DFT results

| Formula | Symmetry | Theory | 450 nm reflectance [%] | 550 nm reflectance [%] | 633 nm reflectance [%] | 650 nm reflectance [%] |
|---|---|---|---|---|---|---|
| TaSe₃ (tantalum triselenide) | P2₁/m, monoclinic | r2SCAN+rVV10 | 29 | 35 | 40 | 41 |
| Ti-Fe compound TiFe₅ | Cmmm, orthorhombic | r²SCAN | 52 | 54 | 55 | 56 |
| Zr2RhSi | Pmc21 | r²SCAN | 52 | 57 | 58 | 58 |
| La₄As₃O₄ | Amm2, orthorhombic | r²SCAN | 27 | 23 | 25 | 25 |
| strontium calcium zinc silicide SrCa₂Zn₂Si₂ | R3̄m, rhombohedral | r2SCAN+rVV10 | 44 | 49 | 45 | 44 |
| Hg-Tl compound HgTl | Pm3̄m, cubic | r²SCAN | 43 | 55 | 79 | 81 |
| La-Y-Bi compound La₂YBi₃ | P3̄m1, trigonal | r2SCAN+rVV10 | 40 | 39 | 39 | 39 |
| Cu₄Te₂SeS | I4̄2m, tetragonal | r²SCAN | 15 | 75 | 83 | 84 |
| Ti-Pt-Cu compound TiPt₂Cu₂ | C2/m, monoclinic | r²SCAN | 55 | 57 | 57 | 57 |
| Mg-Nb-Ni-Sn compound MgNbNi₂Sn₂ | R3m, rhombohedral | r²SCAN | 47 | 50 | 47 | 48 |
| barium iridium gallium silicide BaIr₂GaSi | P4/nmm, tetragonal | r²SCAN | 50 | 49 | 50 | 51 |
| Mg-Ga-Sn compound Mg₄GaSn | C2/m, monoclinic | r²SCAN | 82 | 80 | 74 | 72 |
| Ca-Mg-Pd-Sn compound CaMg₂Pd₄Sn | R3̄m, rhombohedral | r²SCAN | 42 | 49 | 59 | 60 |
| Ca-La-Mg compound CaLa₃Mg₄ | Pmmm, orthorhombic | r²SCAN | 54 | 58 | 60 | 61 |
| Hf-Mn-Cu compound Hf₂MnCu | P4/mmm, tetragonal | r²SCAN | 40 | 49 | 47 | 47 |
| Lu-Cd compound LuCd₃ | Cmcm, orthorhombic | r²SCAN | 57 | 58 | 61 | 62 |